r2SCAN meta-GGA predicts that the potassium magnesium cobalt hydride KMgCoH₆ (space group P312, No. 149) has a magnitude of the Mg quadrupole coupling constant of 14.6 MHz, a Mg NQR frequency ν_NQR (highest line) of 4.37 MHz, a principal component of the electric field gradient at the cobalt site of 2.19 ×10²¹ V/m², a η_Q(Co) of 0.00, a magnitude of the Co quadrupole coupling constant of 22.2 MHz and a Co NQR frequency ν_NQR (highest line) of 4.76 MHz. r2SCAN meta-GGA predicts that intermetallic ScZnIn₂ (space group Ama2, No. 40) has a magnitude of the Zn quadrupole coupling constant of 5.12 MHz and a Zn NQR frequency ν_NQR (highest line) of 1.38 MHz. r2SCAN meta-GGA gives intermetallic Co₂Pd₉Cu (space group P4/mmm, No. 123) a magnitude of the Cu quadrupole coupling constant of 1.34 MHz and a Cu NQR frequency ν_NQR (highest line) of 0.671 MHz. r2SCAN meta-GGA predicts that intermetallic Ca₂Cu₂Sn (space group Immm, No. 71) has a magnitude of the Cu quadrupole coupling constant of 41.7 MHz, a Cu NQR frequency ν_NQR (highest line) of 20.8 MHz, a principal component of the electric field gradient at the tin site of 3.71 ×10²¹ V/m² and a η_Q(Sn) of 0.19.